Crystal; Space group; System; Functional; Remark; Formation energy of the highest transition state for Ti migration, referenced to bulk Ti [eV]
HfB2 (hafnium boride); #191; Ti_i diffusion; r²SCAN; "not checked against measurements; may not be converged with the cell's size"; 13.25